DFT results

PBE0-D3(BJ)/SMD//B3LYP-D4 run on cleavage of the Si–Ge bond by aqueous F⁻ in the Si(GeH3)(OH)2-GeH3 cluster model of SiGe, 2 further explicit waters, etchant at 1 mol/L, associative path (remark: this method missed its lab check) finished: G(reactant complex) − G(separated reactants) at 25 °C = -3.3 kJ/mol, ΔG_TS1 relative to the sum of the isolated reactants (Si–F bond making, T = 25 °C) = 26.5 kJ/mol, free energy of intermediate 1 (adduct) at 25 °C with respect to the separated reactants = 12.3 kJ/mol, relative free energy of TS2 at 25 °C (Si-Ge cleavage, separated reactants taken as zero) = 16.2 kJ/mol, ΔG of the second intermediate vs. separated reactants (bond broken, new group bound to the center, 25 °C) = -3.7 kJ/mol, TS3 free energy referenced to the free reactants (H transfer, 25 °C) = 1.7 kJ/mol
ωB97M-V/C-PCM//B3LYP-D4 run on aqueous-phase reaction of HCl with Ge(GeH3)3–OH (germanium cluster model) that breaks the Ge–O bond, 3 further explicit waters, etchant at 1 mol/L, its parts already together, direct path with no adduct (remark: this method missed its lab check; a deeper minimum may come first, from which it would be higher) finished: largest free energy barrier at 25 °C measured from the reactants or any preceding minimum = 29.5 kJ/mol, log10 of the reaction rate per bond in 1/s from the Eyring equation at 25 °C with the preassociated etchant complex at 1 M = 7.6
HSE06 on r2SCAN geometries run on amorphous indium zinc oxide with an atomic In:Zn ratio of 1:1, O atom (bonded to 2 In and 2 Zn; 2.70 Å from the defect) (the lower in coupling of 2 such) at an O vacancy with one H 4.6 Å away (charge -1; as H on metal; the missing O was bonded to 3 In and 1 Zn; the metals nearest to the vacant site are In at 1.7 Å, In at 2.3 Å, In at 2.5 Å, In at 2.5 Å and Zn at 3.5 Å) (remark: such values missed their lab check; a learned potential made the glass; it may ionize in a larger cell; metals trap two of the electrons, and in HSE06 such forms are almost never as stable as charge +1) finished: C_Q (e²qQ/h) of ¹⁷O = -2.13 MHz
DD-r2SCAN run on 4H-SiC, pair made of vanadium on the silicon site and the hydrogen interstitial, on the hexagonal site of Si, net spin 2 μB at charge 0 and 1 μB at charge -1, in a metastable form at charge 0 finished: (0/−) acceptor level above the valence band = 2.14 eV, (0/−) acceptor level below the conduction band = 1.36 eV
HSE06 on r2SCAN geometries run on amorphous indium gallium oxide with an atomic In:Ga ratio of 2:1, Ga atom (bonded to 5 O; to 4 O without the defect; 2.42 Å from the defect) at interstitial H (charge -1; as a hydroxyl; nearest metals Ga at 2.4 Å, In at 2.7 Å, In at 2.8 Å, Ga at 2.8 Å and In at 3.0 Å) (remark: such values missed their lab check; a learned potential made the glass; it may ionize in a larger cell; metals trap two of the electrons, and in HSE06 such forms are almost never as stable as charge +1; the sign means little, as η is near 1) finished: NQCC C_Q for Ga-71 = 20.0 MHz
DFT-HSE06 run on monoclinic ZrO2, point defect Os_{Zr}, charge 0, spin 1, about C1 symmetry, nucleus: Zr with 7 O at 2.06 to 2.33 Å, 3.36 Å from the atom with the most spin (remark: not checked against measurements) finished: e²qQ/h (⁹¹Zr) = -26.1 MHz, EFG asymmetry parameter η = 0.36
DFT-HSE06 run on Al3InAs4 [#215], point defect K_{In}, an ordered alloy, with the pure elements as reservoirs (remark: not checked against measurements) finished: formation energy with the Fermi level at midgap = 3.19 eV, energetically most favorable charge state, Fermi level halfway between VBM and CBM = -1 e, formation energy (charge +1, Fermi level at VBM) = 3.01 eV, formation energy (charge 0, Fermi level at VBM) = 3.45 eV, formation energy (charge -1, Fermi level at VBM) = 4.27 eV, formation energy (charge -2, Fermi level at VBM) = 5.43 eV
DD-PBE0 on HSE06 geometries run on alpha-quartz SiO2 [P3221], Zr on Si's site next to Zr on Si's site, charge +1, spin 1/2, about C1 symmetry, nucleus: Si with 4 O at 1.59 to 1.63 Å, 3.5 Å from the atom with the most spin (remark: the isotropic part lacks core polarization) finished: Fermi-contact hyperfine coupling a for silicon-29 = 2.06 MHz, anisotropic ²⁹Si hyperfine constant b (A∥ = a + 2b) = -0.34 MHz